crystal & symmetry & functional & remark & formation energy referenced to the R3̄m phases of GdLaO₂ and GdLaN₂ [meV atom⁻¹] \\
\hline
Gd₂La₂N₃O & Pm & DFT-r2SCAN & doubtful: the cell and its end members may not have kept one structure & -65.83 \\
GdLaNO & P2/m & DFT-r2SCAN & doubtful: the cell and its end members may not have kept one structure & -54.43 \\